Calculated properties

| compound | system | functional | remark | initial-state O 1s binding energy relative to the average for oxygen in the defect-free film [eV] | initial-state O 1s core-level binding energy shift relative to the same atom in the defect-free structure [eV] |
|---|---|---|---|---|---|
| low-density amorphous InGaZnO4 (5.53 g/cm³) | O atom (bonded to 1 In, 1 Ga and 2 Zn; 3.00 Å from the defect) at interstitial H (charge -1; as H on metal; nearest metals Ga at 1.5 Å, Ga at 2.5 Å, Ga at 2.6 Å, Zn at 3.2 Å and Ga at 3.4 Å) | r2SCAN | not checked against measurements; a learned potential made the glass; usually not the lowest form at this charge; includes a lasting rearrangement of the glass; without the cell's charged background, about 0.2 eV higher per unit of positive charge; with the core hole its sign may differ | -0.15 | 0.16 |